Q: What does SevenNet-0 (machine-learned potential) give for CaZn7O12 (Im-3) (ε_biax = +3% in the (001) plane)?
A: The strain energy is 4.529 meV atom⁻¹ and the mean in-plane stress σ∥ (positive = tensile) is 2.292 GPa.

Task: estimate the GGA-PBEsol result for Sn6Te5Se (C2/m) (remark: without LO-TO splitting).
Answer: ω_max(Γ) 126 cm-1

Task: estimate the GGA-PBEsol result for Mo11Cr (Cmmm).
Answer: calculated E_gap 0.0 eV

Task: estimate the EV93 result for La4AsPTe2 (Pmm2) (ε_biax = -3% in the (001) plane).
Answer: electronic density of states near the Fermi level (within about 0.2 eV) 0.359 states/eV per atom